ScHfSn in P4/nmm
functional: PET-OMat-S (machine-learned potential)
elastic modulus C44: 35.42 GPa
polycrystalline Poisson's ratio ν (Hill average): 0.312
polycrystalline P-wave velocity: 3.877 km s⁻¹
transverse wave speed cT in a polycrystalline solid: 2.026 km s⁻¹
Debye temperature ΘD from the average sound velocity: 235.8 K

Ti3WAl4 in C2
functional: MACE-MPA-0 (machine-learned potential)
remark: without LO-TO splitting
highest phonon wavenumber at q = 0 (without LO–TO splitting): 337 cm^-1

Li4SnSiS6 in Cm
functional: DFT-HSE06
calculated band gap Eg: 3.5 eV

Nb3Te2 in I4/mmm, -2% biaxial strain in the (001) plane
functional: r2SCAN+rVV10
density of states within about 0.2 eV of the Fermi energy: 0.426 states/eV per atom